Simulation summary

holmium nitride (space group Fm$\bar{3}$m) by PBEsol (remark: doubtful) -> density of states within about 0.2 eV of the Fermi level 0.628 states/eV per atom, spin polarisation near the Fermi level -92.44 %
HfZr$_2$SnO$_8$ (space group P$\bar{1}$) by SevenNet-l3i5 (machine-learned potential) -> shear modulus (Hill average) 85.21 GPa, Young's modulus (Hill average) 223.3 GPa, highest zone-centre vibration of the computed cell 741.1 cm⁻¹, energy of mixing from HfZr3O8 and HfSn3O8 in the C2/m structure 8.638 meV/atom
ordered GaP$_{0.5}$Sb$_{0.5}$, slab model of the (11$\bar{2}$0) surface, roughly 8 Å in thickness, outermost Sb sites occupied by As by PBE -> electron affinity 3.91 eV
ordered CdIn$_{0.5}$Ga$_{1.5}$S$_4$ (space group C2) by r2SCAN -> mean electron effective mass 0.24 electron masses
Zn$_3$SO$_2$(1 1 0) slab (space group Cmc2$_1$), 5.1-Å-thick slab by r2SCAN -> surface energy 0.71 J/m²
L10 NiPt(1 1 0) slab (space group P4/mmm), 7.7-Å-thick slab by MEAM (force field) -> surface energy 2.18 J/m²
8H-SiC (space group P63mc), Ga substituting for Si (site 3 of 4), 3.12% Ga by r2SCAN -> lattice constant a 3.082 Å, lattice constant c 20.21 Å, mean distance from the doped site to its 4 nearest neighbours 1.995 Å, change in volume per atom 0.608 %
Ga6Te3SeS2, neutral Ga vacancy (next to 1 Ga and 3 Te) in a sheet, 36-atom cell, from the pure elements by MACE-MPA-0 (machine-learned potential) -> formation energy 1.63 eV
ordered Zr$_{0.5}$Ti$_{0.5}$O$_2$(0 1 0) slab (space group P2$_1$2$_1$2), 10.3-Å-thick slab by rigid-ion Morse (force field) -> surface energy 1.93 J/m²
ordered In$_{0.5}$Ga$_{0.5}$Se (space group P$\bar{3}$m1), two-dimensional (2D) nanosheet, thickness of 3 layers by r2SCAN+D3(BJ) -> cleavage energy 0.26 J/m²
polar orthorhombic hafnium oxide(1 0 0) slab (space group Pca2$_1$), 5.2-Å-thick slab by RPBE -> ionization potential 7.24 eV
CaCo$_2$S$_4$ (space group Fd$\bar{3}$m) by PBEsol -> volume 17.7 Å³ per atom
NaTl-type LiCd(1 1 1) slab (space group Fd$\bar{3}$m), 3.9-Å-thick slab by PBE -> surface energy 0.53 J/m²
ilmenite-type nickel titanate, point defect Fe$_\text{Ni}$, Fe doping level: 12.5% by HSE06 (remark: not the ground state) -> calculated gap between filled and empty levels 1.922 eV, net spin moment of the cell 18 μB, largest spin moment on one atom 3.671 μB
ordered In$_{0.4}$Ga$_{0.6}$P$_{0.2}$As$_{0.8}$ (space group Cm) by HSE06 -> calculated widest gap near the Fermi level 0.796 eV, calculated gap between filled and empty levels 0.796 eV
Hf$_2$CN (space group R$\bar{3}$m), point defect V$_\text{N}$[0], 32-atom supercell by PBEsol -> mean outward shift of the defect site's first shell of neighbours 0.037 Å, largest shift of a host atom 0.041 Å
CoCuAl$_3$(11$\bar{2}$0) slab (space group P3m1), 4.0-Å-thick slab by EAM (force field) -> surface energy 1.17 J/m²
ordered GeS$_{0.5}$Se$_{0.5}$, point defect V$_\text{Ge}$[0] (next to 2 S and 1 Se) in a sheet, 32-atom supercell by PBE -> height between the outermost atoms 2.873 Å, mean outward shift of the defect site's first shell of neighbours 0.317 Å, largest shift of a host atom 0.352 Å
TiGa$_3$ (space group Pm$\bar{3}$m) by LDA -> density of states within about 0.2 eV of the Fermi level 0.566 states/eV per atom, mean Fermi velocity 5.567 10⁵ m/s
niobium monosulfide(11$\bar{2}$0) slab (space group P$\bar{6}$m2), 4.9-Å-thick slab by optB88-vdW -> work function 4.24 eV
GeSi5N8 (space group Pm) by PBEsol -> lattice constant a 7.678 Å, lattice constant b 2.939 Å, lattice constant c 7.702 Å
ordered K$_{0.5}$Rb$_{0.5}$H (space group P4/mmm) by B3LYP -> calculated band gap 4.36 eV
MoSSe (space group P6$_3$mc), two-dimensional (2D) nanosheet, 1L by AM05 (remark: doubtful) -> ionization potential 5.20 eV
Pt2GeSi (space group Pmc21), neutral Ge vacancy, 32-atom cell by LDA -> density of states within about 0.4 eV of the Fermi level 0.246 states/eV per atom
Ge$_2$Si(0 0 1) slab (space group Cmcm), film thickness: 6.6 Å, termination: H by HSE06@PBE -> ionization potential 4.89 eV
ordered In$_{0.5}$Al$_{0.5}$Sb(11$\bar{2}$0) slab (space group P3m1), 4.5-Å-thick slab by HSE06@PBE -> electron affinity 3.50 eV
Ga5As4Sb (space group R3m), (11-20) surface, 6.2 Å film by SevenNet-0 (machine-learned potential) -> surface energy 0.47 J/m²
ordered ScSbSe$_{0.25}$S$_{1.25}$Te$_{1.5}$, two-dimensional (2D) nanosheet by PBEsol -> energy of mixing from Sc2Sb2Se3Te3 and Sc2Sb2S3Te3 as such sheets -3.401 meV/atom
B20-type manganese monogermanide by rSCAN (remark: doubtful: it includes the strain energy of another functional's geometry) -> formation energy -0.09 eV per atom
ordered NbAs$_{0.5}$P$_{0.5}$(0 1 0) slab (space group Imm2), 8.5-Å-thick slab by CHGNet 0.3.0 (machine-learned potential) -> surface energy 1.46 J/m²
ordered Zr$_{0.25}$Hf$_{0.25}$Ti$_{0.5}$O$_2$ (space group P2) by HSE06 -> calculated band gap 4.30 eV
Ag$_4$Cu$_3$Al (space group Pmm2), point defect Cd$_\text{Ag}$ (next to 10 Ag and 2 Cu), Cd doping level: 25% by r2SCAN+D4 -> density of states within about 0.4 eV of the Fermi level 0.296 states/eV per atom